MgIrB [P-6m2]
functional: r²SCAN
real part of the dielectric constant at a wavelength of 633 nm: -5.8
dielectric loss factor ε″ at 633 nm wavelength: 3.6

CuCoF4 [I4/mcm]
functional: r2SCAN+U
Bader volume averaged over Cu sites: 9.2 Å³
Bader volume averaged over Co sites: 9.2 Å³
Bader volume averaged over F sites: 11.2 Å³

Sc4Mg3Pd [P4/mmm]
functional: r²SCAN
remark: metallic, and in good metals electrons carry most of the heat
B/G: 2.13
longitudinal wave velocity: 5.32 km/s
S-wave velocity V_S: 2.86 km/s
Debye velocity: 3.19 km/s
Debye temperature: 340 K
minimum lattice thermal conductivity κ_min: 0.79 W m-1 K-1

RbKTcF6 [P-31c]
functional: r²SCAN
Bader volume averaged over Rb sites: 26.4 Å³
Bader volume averaged over K sites: 20.8 Å³
Bader volume averaged over Tc sites: 10.5 Å³
Bader volume averaged over F sites: 16.2 Å³

Tl3Tb2YTe6 [C2/m]
functional: r2SCAN+rVV10 shifted to the HSE06 gap
static refractive index n(0): 3.00
high-frequency dielectric constant: 9.02
refractive index n (λ = 589 nm): 3.51
birefringence Δn at long wavelengths: 0.070
birefringence Δn at 589 nm: 0.073
lowest photon energy with direct absorption coefficient α_dir ≥ 1 μm⁻¹: 2.33 eV

TlPdF6 [P-1]
functional: r²SCAN
largest spin magnetic moment in an atom-centered sphere: 0.60 Bohr magnetons

KScHBP2O9 [P-1]
functional: r²SCAN
average K Bader charge: 0.89 e
average Sc Bader charge: 2.22 e
average H Bader charge: 0.62 e
average B Bader charge: 2.46 e
average P Bader charge: 3.90 e
average O Bader charge: -1.55 e

FePd3 [I4/mmm]
functional: r²SCAN
magnetisation μ_0M: 0.89 T
spin polarization ratio at the Fermi level: -57 %
expt.: FePd3 (Cu3Au type, Pm-3m): saturation moment per atom = 1.1 μB (polycrystal, atomically ordered, extrapolated to 0 K, magnetisation)